{"compound": "Bi2Te3-type In2Te3", "space_group": "R-3m", "system": "+6.75% shear strain between [1-100] and [11-20]", "method": "r²SCAN+D3(BJ)", "density of electronic states g(E) within roughly 0.2 eV on either side of the Fermi level [states/eV per atom]": 0.259, "ΔE vs. the undeformed cell [meV/atom]": 10.61, "shear stress [GPa]": 1.617}
{"compound": "VSi4C5", "space_group": "R3m", "method": "MACE-MPA-0 (machine-learned potential)", "lowest Γ-point phonon frequency excluding acoustic modes (imaginary reported as negative) [cm-1]": 111.1}
{"compound": "Pb3CdS3Se", "space_group": "R3m", "method": "PET-OMAD-S (machine-learned potential)", "volume per atom [A^3/atom]": 24.7}
{"compound": "MgHgTe2", "space_group": "Pmn21", "system": "-1.5% uniaxial strain along [010]", "method": "DFT (r2SCAN)", "reciprocal of the direction-averaged inverse hole effective mass [m0]": 0.412, "ΔE vs. the undeformed cell [meV/atom]": 0.956, "uniaxial tensile stress (negative in compression) [GPa]": -0.589}